We ran r2SCAN meta-GGA on MgIr2Ga3 intermetallic [Cmmm] and found that its abs. cross section per particle volume (small sphere in water, 400–700 nm) is 31 μm²/μm³ and its abs. cross section per particle volume (small sphere in water, 700–1350 nm) is 9.0 μm²/μm³.
We ran r2SCAN meta-GGA on Sr2PtZn3 intermetallic [Fmmm] and found that its abs. cross section per particle volume (small sphere in water, 400–700 nm) is 30 μm²/μm³ and its abs. cross section per particle volume (small sphere in water, 700–1350 nm) is 8.8 μm²/μm³.
When CaYCu2Ga4 intermetallic [Amm2] is calculated with r2SCAN meta-GGA, the abs. cross section per particle volume (small sphere in water, 400–700 nm) is 14 μm²/μm³ and the abs. cross section per particle volume (small sphere in water, 700–1350 nm) is 4.2 μm²/μm³.
We ran r2SCAN meta-GGA on Mg2Cu9In intermetallic [R-3m] and found that its abs. cross section per particle volume (small sphere in water, 400–700 nm) is 22 μm²/μm³ and its abs. cross section per particle volume (small sphere in water, 700–1350 nm) is 1.5 μm²/μm³.